DFT results

Compound & Space group & Theory & Result \\
\hline
Y2NiGe6 & No. 38 & DFT (r2SCAN) & mean Bader charge (Y) 1.66 e; mean Bader charge (Ni) -0.59 e; mean Bader charge (Ge) -0.45 e \\
TaRhPd & No. 63 & DFT (r2SCAN) & states at the Fermi level 0.27 per eV per atom \\
TaMo5 & No. 12 & DFT (r2SCAN) & elastic constant (C11) 450 GPa; elastic constant (C12) 158 GPa; elastic constant (C13) 178 GPa; elastic constant (C22) 472 GPa; elastic constant (C23) 158 GPa; elastic constant (C33) 452 GPa \\
Y12Co6Ga & No. 204 & DFT (r2SCAN) & mean Bader charge (Y) 1.24 e; mean Bader charge (Co) -1.83 e; mean Bader charge (Ga) -2.44 e \\
YAu3Si2 & No. 12 & DFT (r2SCAN) & formation energy -0.5 eV per atom \\
CaNi5As2 & No. 71 & DFT (r2SCAN) & nearest neighbours (Ni–As) 2.27 Å; nearest neighbours (Ca–As) 2.92 Å \\
C4H5N3 & No. 36 & r²SCAN+rVV10 & electron mass (along a) 1.3 m_e; electron mass (along c) 3.3 m_e; electron mass (along b) 7.8 m_e \\
Sr2AgSn & No. 123 & DFT (r2SCAN) & reflectance (450 nm) 49 %; reflectance (550 nm) 47 %; reflectance (633 nm) 52 %; reflectance (650 nm) 53 % \\
Sc6Rh2Ag & No. 71 & DFT (r2SCAN) & mean Bader charge (Sc) 1.21 e; mean Bader charge (Rh) -2.45 e; mean Bader charge (Ag) -2.39 e \\
LiMn3(HSeO3)6(SeO3)2 & No. 148 & r²SCAN+U & magnetisation 0.26 T \\
LiBeAs & P4/nmm & DFT (r2SCAN) & mean electron effective mass 0.33 electron masses \\
ScSi3 & No. 63 & DFT (r2SCAN) & resistivity times mean free path along worst axis 27.7 ×10⁻¹⁶ Ω m² \\